Q: What does HSE06-D3(BJ)//r2SCAN+rVV10 with a ωB97M-V cluster correction give for the etch step (*NH)SiF3 + HCl(g) → *NH2 + SiClF3(g) (HCl breaking the last Si-N back bond) on α-cristobalite SiO2(101) with 4.9 single silanols per nm² (1.63 nm² cell) (remark: r2SCAN+rVV10 missed its lab check on barriers; a higher saddle may lie on the way; the reference surface relaxed to a lower form; the saddle covers only a later part of the step; the saddle covers only part of the step)?
A: The reverse barrier (from the adsorbed products) is 0.09 eV.